DFT results

We ran r2SCAN on FeNi₂Au (Cmcm) and found that its unsigned degree of spin polarisation at EF is 49 %.
When YAuRu₂O₆ (Cm) is calculated with r2SCAN, the unsigned degree of spin polarisation at EF is 34 %.